Simulation summary

RhVO4 (Cmcm), (010) surface by r2SCAN meta-GGA => E_surf 1.30 J/m2
Al1 Ca1 Pd4 (1 1 6) surface (I4/mmm) by r2SCAN meta-GGA => E_surf 1.29 J/m2
Rh5Bi8 (P-1), (1-10) surface by r2SCAN+rVV10 => E_surf 0.85 J/m2
Ba9 F2 Hf6 O23 Sc2 (I4/mmm) by r2SCAN meta-GGA => G-modulus 83 GPa, Young's modulus 209 GPa
Hf5 N6 Rb1 (P-3m1) by r2SCAN meta-GGA => ρ 11.32 g/cm^3, formation energy with respect to competing phases 29 meV atom⁻¹, cohesive energy per atom 6.82 eV atom⁻¹, electronic density of states at the Fermi level N(EF) 0.17 per eV per atom
Au3 Pt7 Se20 (C2/m) by r2SCAN+rVV10 => total magnetic moment per atom 0.00 μB per atom
Cu1 F6 K3 (Ia-3) by r2SCAN meta-GGA => G-modulus 13 GPa, Young's modulus 35 GPa
Ga20 O48 V1 Y11 (C2) by r2SCANh (remark: the magnetic order is undecided) => total magnetic moment per atom 0.03 μB per atom